| formula | space group | theory | result |
|---|---|---|---|
| orthorhombic TlBa₂Cu₂AmO₇ | #25 | r²SCAN+U | sizes of spin moments (with spin-orbit coupling, Cu) 0.50 μB; sizes of spin moments (with spin-orbit coupling, Am) 5.17 μB |
| CeOs2B2 | Fddd | DFT (r2SCAN) | sizes of spin moments (with spin-orbit coupling, Ce) 0.42 μB; net spin moment (with spin-orbit coupling) 0.38 μB per formula unit |
| orthorhombic Cr₂PaIO₈ | #65 | DFT (r2SCAN) | sizes of spin moments (with spin-orbit coupling, Cr) 2.42 μB |
| rhombohedral cesium uranium tin sulfide (Cs₃U₃SnS₈) | #166 | r²SCAN+rVV10 | sizes of spin moments (with spin-orbit coupling, U) 2.02 μB; net spin moment (with spin-orbit coupling) 6.65 μB per formula unit |
| orthorhombic potassium plutonium oxide (K₃PuO₄) | #65 | r²SCAN+U | sizes of spin moments (with spin-orbit coupling, Pu) 2.52 μB |
| cubic Cs₂KGdAt₆ | #225 | r²SCAN+rVV10 | sizes of spin moments (with spin-orbit coupling, Gd) 6.99 μB; net spin moment (with spin-orbit coupling) 6.99 μB per formula unit |
| rhombohedral cesium iridium chloride (CsIrCl₆) | #166 | r²SCAN+rVV10 | sizes of spin moments (with spin-orbit coupling, Ir) 0.76 μB; net spin moment (with spin-orbit coupling) 1.68 μB per formula unit |
| SrNiNpS3 | Cmcm | DFT (r2SCAN) | sizes of spin moments (with spin-orbit coupling, Ni) 0.37 μB; sizes of spin moments (with spin-orbit coupling, Np) 3.00 μB; net spin moment (with spin-orbit coupling) 2.87 μB per formula unit |